Simulation summary

ωB97M-V/SMD//B3LYP-D4 run on In-N hydrolysis step in acidic wet etching of InN (modeled by the In(OH)2(H2O)-NHIn(OH)2(H2O) cluster) with aqueous H3O⁺, hydrolysis reaction, 3 additional explicit waters, etchant concentration 1 mol/L (remark: this method missed its lab check; includes the metal's uptake of water; the metal may hold too few waters; forms with a further bridge, which can be much lower, were left out) finished: reactant-complex free energy at 25 °C, referenced to the free reactants = -86.0 kJ mol⁻¹, transition-state Gibbs energy measured from the separated reactants, for breaking of the In-N bond and transfer of H, 25 °C = -7.7 kJ mol⁻¹, ΔG_PC relative to isolated reactants (T = 25 °C) = -98.5 kJ mol⁻¹
PBE0-D3(BJ)/SMD//B3LYP-D4 run on the aqueous cleavage of the Si-F bond of Si(SiH3)3-F (a cluster model of silicon after a halogen's etch) by water, no further explicit waters, etchant at 1 mol/L, direct path with no adduct (remark: this method missed its lab check) finished: reactant-complex free energy at 25 °C, referenced to the free reactants = 17.6 kJ mol⁻¹, ΔG_TS vs. isolated reactants (Si–O formation + Si–F scission + H transfer, T = 25 °C) = 130.2 kJ mol⁻¹, ΔG_PC relative to isolated reactants (T = 25 °C) = 30.1 kJ mol⁻¹
ωB97M-V/C-PCM//B3LYP-D4 run on aqueous oxidation of the Si-H bond of SiH-H on an edge of a ten-atom cage cut from silicon and capped with H, as on a (100) face (a cluster model of silicon) by peracetic acid with HF, 3 extra explicit H2O, preassociated etchant at 1 mol/L, concerted oxidation (remark: this method missed its lab check) finished: reactant-complex free energy at 25 °C, referenced to the free reactants = 37.6 kJ mol⁻¹, Gibbs free energy of activation relative to the separated reactants at 25 °C (Si–O and H–O forming, Si–H and O–O breaking, 4 H transferred) = 143.4 kJ mol⁻¹, ΔG_PC relative to isolated reactants (T = 25 °C) = -387.3 kJ mol⁻¹
PBE0-D3(BJ)/SMD//B3LYP-D4 run on aqueous cleavage of the Ge-H bond of GeH2(GeH3)-H (a cluster model of germanium) by acid hydrolysis with H3O⁺, 1 M etchant, +3 explicit H2O, direct reaction, no adduct formed (remark: this method missed its lab check) finished: reactant-complex free energy at 25 °C, referenced to the free reactants = 27.1 kJ mol⁻¹, Gibbs energy of the activated complex minus that of the isolated reactants at 25 °C (Ge–O formation and Ge–H rupture with 2-fold hydrogen transfer) = 140.2 kJ mol⁻¹, ΔG_PC relative to isolated reactants (T = 25 °C) = 33.4 kJ mol⁻¹
ωB97M-V/SMD//B3LYP-D4 run on the aqueous cleavage of the Si-O bond of Si(CH3)(OH)2-OSiH3 (a cluster model of a low-k organosilicate) by HF2⁻, no further explicit waters, etchant at 1 mol/L, associative path (remark: this method missed its lab check; with so few waters the separated reactants lie too high, so the etchant seems too reactive) finished: reactant-complex free energy at 25 °C, referenced to the free reactants = -5.6 kJ mol⁻¹, relative Gibbs energy of TS1 (Si-F formation, 25 °C, separated reactants taken as zero) = 37.2 kJ mol⁻¹, ΔG(separated reactants → intermediate adduct) at 25 °C = 27.2 kJ mol⁻¹, G_rel(TS2) at 25 °C (Si–O bond rupture, isolated reactants = 0) = 37.1 kJ mol⁻¹, ΔG_PC relative to isolated reactants (T = 25 °C) = -0.4 kJ mol⁻¹
PBE0-D3(BJ)/SMD//B3LYP-D4 run on the aqueous cleavage of the Sc-O bond of ScF2(H2O)-OSc(OH)2(H2O) (a cluster model of Sc2O3) by H2O2 (keeping its O-O bond), 3 further explicit waters, etchant at 1 mol/L, a path on which the metal first binds the new group (remark: this method missed its lab check; includes the metal's uptake of water; the metal may hold too few waters; forms with a further bridge, which can be much lower, were left out) finished: reactant-complex free energy at 25 °C, referenced to the free reactants = -61.5 kJ mol⁻¹, relative Gibbs energy of TS1 (Sc-O formation, 25 °C, separated reactants taken as zero) = -34.4 kJ mol⁻¹, relative free energy ΔG of IM1 at 25 °C (bond still intact, new ligand other than water at the metal centre, separated reactants taken as zero) = -63.0 kJ mol⁻¹, free energy of intermediate 2, with the bond unbroken and a new non-aqua ligand on the metal centre, relative to the isolated reactants at 25 °C = -74.8 kJ mol⁻¹, Gibbs energy ΔG at 25 °C of the third intermediate referenced to the separated reactants (uncleaved bond, new ligand other than water at the metal centre) = -73.9 kJ mol⁻¹, G(TS4) − G(separated reactants) for Sc-O cleavage at 25 °C = -38.3 kJ mol⁻¹
LC-ωPBE-D3(BJ)/SMD//B3LYP-D4 run on aqueous cleavage of the Si-O bond of Si-OH at a bridgehead of the cage Si(OSiH2O)3SiH (a cluster model of SiO2) by acid hydrolysis with H3O⁺, 3 additional explicit water molecules, 1 M etchant, associative mechanism (remark: this method missed its lab check; probably too high, as the hydronium must stay beside the bond) finished: reactant-complex free energy at 25 °C, referenced to the free reactants = 34.7 kJ mol⁻¹, ΔG(separated reactants → intermediate adduct) at 25 °C = 83.9 kJ mol⁻¹, ΔG_PC relative to isolated reactants (T = 25 °C) = 41.0 kJ mol⁻¹
ωB97M-V/SMD//B3LYP-D4 run on H2O2 oxidation of the Si–H bond of the Si model cluster Si(SiH3)3–H in water, with 1 more explicit water and 1 M etchant, oxidation over multiple steps (remark: this method missed its lab check) finished: reactant-complex free energy at 25 °C, referenced to the free reactants = 28.4 kJ mol⁻¹, relative Gibbs energy of TS1 (Si-O formation, 25 °C, separated reactants taken as zero) = 141.4 kJ mol⁻¹, ΔG(separated reactants → intermediate adduct) at 25 °C = 137.6 kJ mol⁻¹, relative free energy ΔG of transition state 2 (H–O formation with rupture of Si–H and O–O) at 25 °C with the separated reactants taken as zero = 157.7 kJ mol⁻¹, ΔG_PC relative to isolated reactants (T = 25 °C) = -378.8 kJ mol⁻¹
r²SCAN-D4/SMD//B3LYP-D4 run on the aqueous cleavage of the Si-O bond of Si(OH)2F-OSiH3 (a cluster model of SiO2) by H3PO4, 6 further explicit waters, etchant at 1 mol/L, associative path (remark: this method missed its lab check) finished: reactant-complex free energy at 25 °C, referenced to the free reactants = 13.9 kJ mol⁻¹, relative Gibbs energy of TS1 (Si-O formation, 25 °C, separated reactants taken as zero) = 38.7 kJ mol⁻¹, ΔG of the first intermediate (adduct) vs. separated reactants at 25 °C = 26.8 kJ mol⁻¹, ΔG‡(TS2, H transfer) measured from the separated reactants at 25 °C = 47.3 kJ mol⁻¹, relative free energy at 25 °C of the adduct formed as the second intermediate, with the sum of the isolated reactants set to zero = 48.6 kJ mol⁻¹, TS3 free energy vs. free reactants (Si-O bond rupture, 25 °C) = 55.9 kJ mol⁻¹
r²SCAN-D4/SMD//B3LYP-D4 run on Si-O hydrolysis step in acidic wet etching of SiO2 (modeled by the Si(OH)3-OSi(OH)2F cluster) with aqueous H3O⁺, 3 additional explicit water molecules, 1 M etchant, associative mechanism (remark: this method missed its lab check; probably too high, as the hydronium must stay beside the bond) finished: reactant-complex free energy at 25 °C, referenced to the free reactants = 25.7 kJ mol⁻¹, ΔG at 25 °C from the separated reactants to the first transition state (Si–O bond formation with hydrogen transfer) = 62.1 kJ mol⁻¹, ΔG of the first intermediate (adduct) vs. separated reactants at 25 °C = 56.7 kJ mol⁻¹, relative Gibbs energy of TS2 (2 H transfers, 25 °C, separated reactants = 0) = 79.7 kJ mol⁻¹, relative free energy at 25 °C of the adduct formed as the second intermediate, with the sum of the isolated reactants set to zero = 82.4 kJ mol⁻¹, ΔG_PC relative to isolated reactants (T = 25 °C) = 42.4 kJ mol⁻¹
LC-ωPBE-D3(BJ)/SMD//B3LYP-D4 run on Si–O bond cleavage in SiF3-OSiH3 (a cluster model of SiO2) by OH⁻ in aqueous solution, 2 additional explicit water molecules, 1 M etchant, associative mechanism (remark: this method missed its lab check) finished: reactant-complex free energy at 25 °C, referenced to the free reactants = 33.8 kJ mol⁻¹, ΔG of the first intermediate (adduct) vs. separated reactants at 25 °C = -86.0 kJ mol⁻¹, G(TS2) − ΣG(isolated reactants) for the Si–O bond-forming step at 25 °C = -52.9 kJ mol⁻¹, relative free energy at 25 °C of the adduct formed as the second intermediate, with the sum of the isolated reactants set to zero = -53.6 kJ mol⁻¹, TS3 free energy relative to infinitely separated reactants (Si–O scission with 2 H transfers, T = 25 °C) = -18.8 kJ mol⁻¹, ΔG_PC relative to isolated reactants (T = 25 °C) = -84.3 kJ mol⁻¹
PBE0-D3(BJ)/SMD//B3LYP-D4 run on the aqueous cleavage of the Si-H bond of Si(SiH3)(SnH3)(OH)-H (a cluster model of SiGeSn) by HF2⁻, 3 further explicit waters, etchant at 1 mol/L, associative path (remark: this method missed its lab check) finished: reactant-complex free energy at 25 °C, referenced to the free reactants = 15.3 kJ mol⁻¹, relative Gibbs energy of TS1 (Si-F formation, 25 °C, separated reactants taken as zero) = 62.7 kJ mol⁻¹, ΔG(separated reactants → intermediate adduct) at 25 °C = 23.5 kJ mol⁻¹, free energy of the Si–H cleavage/H-transfer transition state TS2 at 25 °C relative to the reactants at infinite separation = 51.8 kJ mol⁻¹, ΔG_PC relative to isolated reactants (T = 25 °C) = -52.5 kJ mol⁻¹